Computed values

diamond cubic Si (Fd-3m), Ag on Si's site next to interstitial H, net spin 1 μB at charge -1 and 0 μB at charge -2 / r²SCAN (remark: one charge would lose its carrier to a band; this level is far from its measurements; from an extrapolated curve; such barriers missed their lab check, and real ones can be far lower) / E_b,n (classical, CC diagram, q = -1 before capture) 0.17 eV
gas-phase dissociative electron attachment e⁻ + ZnEt2(NCMe) → ZnEt(NCMe) + C2H5⁻, NCMe: acetonitrile / PBE0-D3(BJ)//ωB97X-D3(BJ) (remark: not checked against measurements) / minimum energy thermochemically required for the reaction at 0 K 3.03 eV
reaction Al(CH3)3* + ScI3* → Al(CH3)3I* + ScI2* on the Al/Sc-terminated Al3Sc(111) surface / RPBE//rev-vdW-DF2 (remark: this method puts whole depositions too far uphill; an adsorbate has partly split) / reaction energy at infinite separation of the adsorbed species 0.82 eV
two-atom system of uncharged He and Rh in free space, lowest electronic state found, relative to the separate atoms / scalar-relativistic PBE0 (remark: not checked against measurements) / pair interaction energy at an interatomic distance of 0.3 Å 799.3 eV / pair interaction energy at an interatomic distance of 0.35 Å 557.4 eV / pair interaction energy at an interatomic distance of 0.4 Å 393.6 eV / pair interaction energy at an interatomic distance of 0.45 Å 281.7 eV / pair interaction energy at an interatomic distance of 0.5 Å 204.7 eV / pair interaction energy at an interatomic distance of 0.6 Å 113.0 eV
wurtzite AlN with In on 8.33% of the cation sites, (0001) film at 0% biaxial strain, one quasi-random Al44In4N48 cell / r2SCAN+rVV10 / mass per unit volume 3.735 g cm⁻³ / effective IR-active phonon frequency for E ⊥ c 655 cm-1 / effective polar phonon frequency (∥ c) 602 cm-1
polar orthorhombic (Pca21) ZrO2 with Be on 3.12% of the cation sites and compensating vacancies on 1.56% of the O sites, (001) film at -2% biaxial strain, one quasi-random Zr31BeO63 cell, single domain, axis 1 the long one and 3 along the polarization as counted from fluorite / r²SCAN (remark: not checked against measurements) / C44 80 GPa / C55 73 GPa / C66 125 GPa
GaN, complex of F at an interstitial site and F at an interstitial site (F(i)–F(i)), charge -2, atom: F with 5 Ga at 1.91 to 2.45 Å, 4 N at 2.42 to 2.46 Å and 1 F at 2.46 Å, part of the defect / r²SCAN / net Bader charge on F in the ground state -0.84 e
amorphous Ga2O3, Ga atom (bonded to 4 O; to 5 O without the defect; 1.97 Å from the defect) at an O vacancy (charge +2; the missing O was bonded to 3 Ga; nearest metals Ga at 1.7 Å, Ga at 2.0 Å, Ga at 2.0 Å, Ga at 3.0 Å and Ga at 3.5 Å) / r²SCAN (remark: not checked against measurements; a learned potential made the glass; includes a lasting rearrangement of the glass; without the cell's charged background, about 0.2 eV higher per unit of positive charge; with the core hole its sign may differ) / initial-state Ga 1s core-level binding energy shift relative to the Ga average in the defect-free film 0.34 eV / initial-state gallium 1s core-electron binding energy minus that of the same atom without the defect 0.26 eV
amorphous In-Ga-Zn oxide (In:Ga:Zn = 1:1:2), Zn atom (neighbours O at 1.88, 1.93 and 2.16 Å; H at 1.67 Å; nearest metal In at 3.00 Å; 1.67 Å from the defect) at interstitial H (charge -1; as H on metal; nearest metals Zn at 1.7 Å, Zn at 1.9 Å, In at 2.2 Å, Zn at 2.7 Å and Ga at 3.5 Å) / HSE06 on r2SCAN geometries (remark: such values missed their lab check; a learned potential made the glass; usually not the lowest form at this charge) / C_Q (e²qQ/h) of ⁶⁷Zn 31.5 MHz / asymmetry η_Q of the quadrupole coupling tensor 0.41
Ir(111) with a terrace O density of 8.8 per nm², etch step *IrO + *O → IrO2(g) (the Ir is an adatom, and takes O from the terrace), 1.02 nm² cell / r2SCAN+rVV10 / zero-point correction to the activation barrier -0.03 eV
gaseous CH3CH2CH2CH2P(O)OH / ωB97M-V//ωB97X-D3(BJ) (remark: not checked against measurements) / adiabatic ionization energy 7.02 eV
Sr/Zr co-doped zinc-blende AlN (16.7% Sr and 16.7% Zr, as fractions of cation sites), stress-free, one quasi-random Al32Sr8Zr8N48 cell / LDA (remark: not checked against measurements) / a-axis lattice parameter 4.611 angstrom
polar orthorhombic (Pca21) ZrO2 with Bi on 6.25% of the cation sites and compensating vacancies on 1.56% of the O sites, stress-free, one quasi-random Zr30Bi2O63 cell / PBEsol (remark: not checked against measurements) / a-axis lattice parameter 5.289 angstrom / b-axis length 5.067 angstrom / c lattice parameter 5.104 angstrom
gas-phase dissociation Ga(NHMe)3⁻ → Ga(NHMe)2⁻ + NHMe / ωB97M-V//ωB97X-D3(BJ) (remark: not checked against measurements; the ion is at best metastable) / energy change on dissociation at 0 K 1.67 eV
elementary step cyclo[CH2CH2CH2CH2CH2]* → cyclo[CH2CH2CH2CH2CH]* + H* on the Al/Rh-terminated RhAl(110) surface / harmonic transition-state theory on r2SCAN+rVV10//rev-vdW-DF2 (remark: the same calculation in rev-vdW-DF2 missed its lab check on barriers) / log10 of the forward rate constant in s⁻¹ at 200 °C 4.4 / log10 of the forward rate constant in s⁻¹ at 300 °C 5.9 / log10 of the forward rate constant in s⁻¹ at 400 °C 6.9 / log10 of the backward rate constant in site⁻¹ s⁻¹ at 300 °C and unit coverages 9.0 / log10 of the reactive sticking coefficient at 300 °C -4.4
a-In–Ga–Zn–O with cation ratio In:Ga:Zn = 2:1:1, O atom (bonded to 2 Ga and 1 Zn; 3.96 Å from the defect) at an O vacancy (charge +2; the missing O was bonded to 4 In; nearest metals In at 2.1 Å, In at 2.2 Å, In at 2.6 Å, In at 2.9 Å and In at 3.5 Å) / r²SCAN (remark: such values missed their lab check; a learned potential made the glass) / ¹⁷O quadrupolar coupling constant C_Q 3.78 MHz / asymmetry η_Q of the quadrupole coupling tensor 0.45